DFT results

| Compound | Case | Method | Remark | Initial-state O 1s core-level binding energy shift relative to the O average in the defect-free film [eV] | Initial-state O 1s core-level binding energy shift relative to the same atom in the defect-free structure [eV] |
|---|---|---|---|---|---|
| a-InGaO (In:Ga = 1:1) | O atom (bonded to 3 In and 1 Ga; 3.56 Å from the defect) at an O vacancy with one H 2.4 Å away (charge -1; as H on metal; the missing O was bonded to 1 In and 2 Ga; the metals nearest to the vacant site are Ga at 1.3 Å, In at 1.9 Å, Ga at 2.2 Å, Ga at 3.6 Å and In at 3.6 Å) | r2SCAN | not checked against measurements; a learned potential made the glass; metals trap two of the electrons, and in HSE06 such forms are almost never as stable as charge +1; without the cell's charged background, about 0.2 eV higher per unit of positive charge; with the core hole its sign may differ | -0.24 | -0.22 |
| a-InGaO (In:Ga = 1:2) | O atom (bonded to 1 In and 2 Ga; 3.44 Å from the defect) at interstitial H (charge -1; as H on metal; nearest metals Ga at 1.7 Å, In at 1.9 Å, In at 2.4 Å, Ga at 2.9 Å and Ga at 3.4 Å) | r2SCAN | not checked against measurements; a learned potential made the glass; usually not the lowest form at this charge; without the cell's charged background, about 0.2 eV higher per unit of positive charge; with the core hole its sign may differ | -0.45 | -0.24 |
| a-GaZnO (Ga:Zn = 5:1) | O atom (bonded to 3 Ga; 2.87 Å from the defect) (the higher in shift of 2 such) at an O vacancy holding one H (charge +1; as H on metal; the missing O was bonded to 3 Ga and 1 Zn; nearest metals Ga at 1.7 Å, Ga at 2.1 Å, Ga at 2.3 Å, Zn at 2.8 Å and Ga at 3.5 Å) | r2SCAN | not checked against measurements; a learned potential made the glass; without the cell's charged background, about 0.2 eV higher per unit of positive charge; with the core hole its sign may differ | 0.56 | 0.44 |
| amorphous In-Ga-Zn oxide (In:Ga:Zn = 3:2:1) | O atom (bonded to 1 In, 1 Ga and 1 Zn; 2.66 Å from the defect) at an O vacancy with one H 2.4 Å away (charge -1; as H on metal; the missing O was bonded to 1 In, 1 Ga and 2 Zn; the metals nearest to the vacant site are In at 1.7 Å, In at 1.9 Å, Ga at 2.5 Å, In at 2.5 Å and In at 3.4 Å) | r2SCAN | not checked against measurements; a learned potential made the glass; it may ionize in a larger cell; metals trap two of the electrons, and in HSE06 such forms are almost never as stable as charge +1; without the cell's charged background, about 0.2 eV higher per unit of positive charge; with the core hole its sign may differ | -0.30 | -0.10 |
| amorphous In-Ga-Zn-O (In:Ga:Zn = 2:1:3) | O atom (bonded to 1 In and 2 Zn; to 1 In and 3 Zn without the defect; 3.05 Å from the defect) at an O vacancy holding one H (charge +1; as H on metal; the missing O was bonded to 2 In and 2 Zn; nearest metals Zn at 2.0 Å, In at 2.3 Å, In at 2.3 Å, Zn at 3.0 Å and Zn at 3.1 Å) | r2SCAN | not checked against measurements; a learned potential made the glass; without the cell's charged background, about 0.2 eV higher per unit of positive charge; with the core hole its sign may differ | -0.24 | -0.10 |
| a-InGaO (In:Ga = 3:1) | O atom (bonded to 4 In; 3.74 Å from the defect) at an O vacancy with one H 2.6 Å away (charge -1; as H on metal; the missing O was bonded to 3 In; the metals nearest to the vacant site are In at 1.6 Å, In at 2.2 Å, In at 2.5 Å, In at 2.8 Å and Ga at 3.0 Å) | r2SCAN | not checked against measurements; a learned potential made the glass; it may ionize in a larger cell; metals trap two of the electrons, and in HSE06 such forms are almost never as stable as charge +1; without the cell's charged background, about 0.2 eV higher per unit of positive charge; with the core hole its sign may differ | -0.60 | -0.06 |
| amorphous In-Ga-Zn-O (In:Ga:Zn = 2:3:1) | O atom (bonded to 2 In and 2 Ga; 3.45 Å from the defect) at interstitial H (charge +1; as a hydroxyl; nearest metals Ga at 2.5 Å, In at 2.6 Å, Ga at 2.7 Å, In at 2.9 Å and Ga at 2.9 Å) | r2SCAN | not checked against measurements; a learned potential made the glass; without the cell's charged background, about 0.2 eV higher per unit of positive charge; with the core hole its sign may differ | 0.64 | -0.18 |
| a-InZnO (In:Zn = 1:3) | O atom (bonded to 1 In and 3 Zn; 3.80 Å from the defect) at an O vacancy holding two H (charge +2; as one H on metal and a hydroxyl; the missing O was bonded to 3 In and 1 Zn; nearest metals Zn at 1.7 Å, In at 2.0 Å, In at 2.6 Å, In at 3.0 Å and In at 3.6 Å) | r2SCAN | not checked against measurements; a learned potential made the glass; without the cell's charged background, about 0.2 eV higher per unit of positive charge; with the core hole its sign may differ | 0.32 | -0.10 |
| a-GaZnO (Ga:Zn = 1:1) | O atom (bonded to 3 Ga; 3.54 Å from the defect) at an O vacancy (charge +2; the missing O was bonded to 2 Ga and 1 Zn; nearest metals Ga at 1.8 Å, Zn at 2.5 Å, Ga at 2.6 Å, Ga at 2.7 Å and Ga at 3.4 Å) | r2SCAN | not checked against measurements; a learned potential made the glass; includes a lasting rearrangement of the glass; without the cell's charged background, about 0.2 eV higher per unit of positive charge; with the core hole its sign may differ | 0.33 | 0.05 |
| amorphous In-Ga-Zn oxide (In:Ga:Zn = 2:1:1) | O atom (bonded to 2 In and 1 Ga; 2.95 Å from the defect) at interstitial H (charge -1; as H on metal; nearest metals In at 1.8 Å, In at 2.7 Å, Zn at 2.8 Å, Zn at 2.9 Å and Zn at 3.5 Å) | r2SCAN | not checked against measurements; a learned potential made the glass; usually not the lowest form at this charge; without the cell's charged background, about 0.2 eV higher per unit of positive charge; with the core hole its sign may differ | 0.09 | 0.01 |
| amorphous In-Ga-Zn-O (In:Ga:Zn = 1:3:2) | O atom (bonded to 1 In, 2 Ga and 1 Zn; 3.31 Å from the defect) at an O vacancy (charge +2; the missing O was bonded to 2 In, 1 Ga and 1 Zn; nearest metals Zn at 2.2 Å, In at 2.3 Å, In at 2.3 Å, Ga at 2.9 Å and Ga at 3.2 Å) | r2SCAN | not checked against measurements; a learned potential made the glass; without the cell's charged background, about 0.2 eV higher per unit of positive charge; with the core hole its sign may differ | 0.42 | 0.46 |
| a-InGaO (In:Ga = 2:1) | O atom (bonded to 3 In and 1 Ga; 3.02 Å from the defect) at an O vacancy holding one H (charge -1; as H on metal; the missing O was bonded to 2 In and 1 Ga; nearest metals Ga at 1.6 Å, In at 1.9 Å, In at 2.4 Å, In at 3.1 Å and Ga at 3.1 Å) | r2SCAN | not checked against measurements; a learned potential made the glass; metals trap two of the electrons, and in HSE06 such forms are almost never as stable as charge +1; without the cell's charged background, about 0.2 eV higher per unit of positive charge; with the core hole its sign may differ | -0.14 | -0.09 |